{"compound": "BiAuEu", "space_group": "P6₃/mmc", "system": "at the lattice parameters of EuCuBi", "method": "GGA-PBEsol", "mean nearest-neighbour (NN) spacing [Å]": 2.871, "average nearest-neighbor distance at the 3-coordinate Au site [Å]": 2.642}
{"compound": "Ag₃Ni₁₂Co", "space_group": "P4/mmm", "method": "PET-OMat-S (machine-learned potential)", "min. optical phonon freq. at Γ (imag. as negative) [cm-1]": 69.59}
{"compound": "ZnSiO₃", "space_group": "R32", "system": "under biaxial strain of -1.5% in the (0001) plane", "measured": "unstrained ZnSiO3 (amorphous): refractive index 1.65 (at 589 nm)", "method": "GGA-PBEsol", "min. optical phonon freq. at Γ (imag. as negative) [cm-1]": 95.78, "average high-frequency dielectric constant": 3.850, "n∞ (orientational average)": 1.962, "Δn (ne − no)": -0.033}
{"compound": "Cu₂₁AuIr₂", "space_group": "P2/m", "method": "GGA-PBEsol", "atomic volume [Å^3/atom]": 11.9}